Calculated properties

formula; symmetry; system; method; WF [eV]
LaAu; Cmcm; (110) surface; r2SCAN; 3.5
(110) CaRu2B2 surface; Fddd, #70; -; r2SCAN; 4.3
(001) BaPt2Si2 surface; I4/mmm, #139; -; r2SCAN; 1.3
Zr2VAs2; P4/nmm; (001) surface; r²SCAN+rVV10; 4.6
(110) HfMoGe surface; Pnma, #62; -; r2SCAN; 3.9
(010) Ca3Au4 surface; Immm, #71; -; PBE; 2.7
(331) dinickel phosphide surface; Fm-3m, #225; non-spin-polarized; PBE; 4.6
(100) Pd4InSb3 surface; Imm2, #44; -; r²SCAN+rVV10; 4.7
CaLuRh2; Fm-3m; (110) surface; r2SCAN; 3.4
(111) CaPb3 surface; Pm-3m, #221; -; PBE; 3.5
(110) MoAl12 surface; Im-3, #204; -; r2SCAN; 4.0
(0001) LaAuSb surface; P6_3/mmc, #194; -; r²SCAN+rVV10; 2.1
(0001) cupric selenide surface; P-3m1, #164; -; r2SCAN; 5.6
(110) LaRu3C surface; Pm-3m, #221; -; r2SCAN; 3.0
(100) SrNiGe surface; Pnma, #62; non-spin-polarized; r2SCAN; 3.0
(100) rocksalt scandium monoarsenide surface; -; -; r²SCAN+rVV10; 4.4
PtPb; P63/mmc; (10-10) surface; r2SCAN; 4.1
(001) DyMnSi surface; Pnma, #62; -; r2SCAN; 2.9
(001) CsIr2P2 surface; I4/mmm, #139; -; r²SCAN+rVV10; 1.6
(0001) CsPt2Si surface; R-3m, #166; -; PBE; 1.1
(10-10) TiVN2 surface; P6_3/mmc, #194; -; r2SCAN; 3.2
(001) Cs2Pt5GaP2 surface; P4/mmm, #123; -; r²SCAN+rVV10; 2.3
(10-10) Ti3Rh2In3 surface; P-62m, #189; -; r²SCAN+rVV10; 4.3
(111) LiMgHf2Sb2 surface; P-4m2, #115; -; PBE; 3.8
(001) CsSrPd3Sb3 surface; C2/m, #12; -; r²SCAN+rVV10; 1.5
ErPt2Si2; I4/mmm; (112) surface; r2SCAN; 4.4
(211) BaAu surface; Pm-3m, #221; -; PBE; 2.4
(01-15) Li2SrIr surface; R-3m, #166; -; r2SCAN; 2.8
(010) FeB-type thorium monosilicide surface; -; -; PBE; 3.0
HfPSe; Pnma; (001) surface; r2SCAN; 4.9
Ir2Si; Pnma; (112) surface; r2SCAN; 5.0
(112) Rh2Si surface; Pnma, #62; -; r2SCAN; 4.7